First-principles data

When the Ru(dmbd)(CO)<sub>3</sub>* → Ru(CO)<sub>3</sub>* + dmbd* step on a ruthenium(0001) surface precovered with 3.8 NH per nm² (1.59 nm² cell, dmbd: 2,3-dimethylbutadiene) is calculated with RPBE//rev-vdW-DF2 (remark: a ligand is bound by another atom than usual; a lower path may have been missed; only an estimate, as no saddle converged), the activation energy (E<sub>a</sub>) relative to the adsorbed reactant state is 1.77 eV.

When cleavage of CO<sub>2</sub>* into CO* and O* on Ir(111) with 3.9 CO per nm² preadsorbed (A = 1.03 nm²) is calculated with rev-vdW-DF2 (remark: this method missed its lab check on clean surfaces' barriers), the activation energy (E<sub>a</sub>) relative to the adsorbed reactant state is 0.75 eV, the activation barrier for the back reaction starting from separately adsorbed products is 1.27 eV, the saddle-point energy with respect to the gaseous reactant is 0.57 eV and the TS energy shift, covered minus clean surface, gas-referenced is 0.25 eV.